Computed values

When a (010)-oriented La2MgIrO6 surface (space group P21/c, no. 14) (top layer half a plane of O, then half a plane of O, La, O, MgIr, O, La and 2 O, from the bulk band edges) is calculated with r2SCAN, the ionisation energy is 4.40 eV.